[ωB97M-V/SMD//B3LYP-D4 with no outer waters] aqueous-phase [Cu(C2H8N2)(OH)], distorted T-shaped, singlet, ligand bound by 2 amine N; ligand, in any protonation state: ethylenediamine: IAO charge on Cu = 0.66 e, intrinsic atomic orbital charge on the ethylenediamine ligand = 0.17 e, IAO charge on the hydroxide ligand = -0.83 e, intrinsic atomic orbital (IAO) charge of the most positive hydrogen = 0.363 e
[ωB97M-V/SMD//B3LYP-D4 with no outer waters] [CuF3]²⁻ in aqueous solution, distorted T-shaped, singlet: IAO charge on Cu = 0.73 e, mean IAO partial charge on the F ligands = -0.91 e